First-principles data

We ran HSE06 on r²SCAN geometries on a Zn atom (bonded to 4 O; 3.11 Å from the defect) at an O vacancy holding two H (charge +2; as one H on metal and a hydroxyl; the missing O was bonded to 1 In, 1 Ga and 1 Zn; nearest metals Ga at 1.6 Å, Zn at 2.0 Å, Zn at 3.0 Å, In at 3.0 Å and In at 3.6 Å) in a-InGaZnO4 (low density, 5.24 g/cc) (remark: such values missed their lab check; a learned potential made the glass) and found that its quadrupole coupling C_Q of ⁶⁷Zn is 32.3 MHz.